DFT results

Within DFT-r2SCAN, Fe<sub>6</sub>Ga<sub>2</sub>Al in C2/m is found to have a heat of formation of -0.12 eV/atom.
C<sub>24</sub>H<sub>19</sub>NO<sub>5</sub>S in P1 was studied in r2SCAN+rVV10, where its first-order pressure coefficient of the electronic gap equals -96.9 meV/GPa, its calculated bandgap volume deformation potential α<sub>V</sub> equals 1.23 eV, its calculated logarithmic volume derivative of the minimum direct bandgap equals 0.30 eV and its bulk modulus equals 12.7 GPa.
Within DFT-r2SCAN, Sc3Rh2Ag in P4/mmm is found to have an average Bader charge of Sc of 1.56 e, an average Bader charge of Rh of -1.73 e and an average Bader charge of Ag of -1.22 e.
Ba<sub>3</sub>MgIn in Cmcm was studied in DFT-r2SCAN, where its elastic constant C<sub>11</sub> equals 36.9 GPa, its elastic constant C<sub>12</sub> equals 9.4 GPa, its elastic constant C<sub>13</sub> equals 1.9 GPa, its elastic constant C<sub>22</sub> equals 20.5 GPa, its elastic constant C<sub>23</sub> equals 9.3 GPa and its elastic constant C<sub>33</sub> equals 35.0 GPa.
Ni<sub>6</sub>ZnP<sub>3</sub> in Cmc2<sub>1</sub> was studied in DFT-r2SCAN, where its electric field gradient (EFG) V<sub>zz</sub> at zinc nuclei equals 2.63 ×10²¹ V/m², its Zn quadrupolar asymmetry parameter η<sub>Q</sub> equals 0.87, its magnitude of C<sub>Q</sub>(Zn) equals 7.75 MHz and its maximum zinc nuclear quadrupole resonance (NQR) frequency equals 2.09 MHz.
CdBr in C2/m was studied in r2SCAN+rVV10, where its atomic volume equals 29.2 A^3/atom.
CaAgPO<sub>4</sub> in Cmcm was studied in DFT-r2SCAN, where its elastic constant C<sub>44</sub> equals 37.4 GPa, its elastic constant C<sub>55</sub> equals 48.9 GPa and its elastic constant C<sub>66</sub> equals 30.2 GPa.
Within DFT-r2SCAN, KNa<sub>2</sub>InF<sub>6</sub> in R3 is found to have a m<sub>e</sub>* of 0.65 m0.